ordered Ga0.5Al1.5O3 in R-3, No. 148, sulfur at an interstitial site (S_i)
functional: DFT (r2SCAN)
M_tot(host cell + one S atom) − M_tot(host cell): 0.00 μB

IrSi7O16 in C2, No. 5
functional: DFT (r2SCAN)
shear modulus G: 32 GPa
Young's modulus (Y): 71 GPa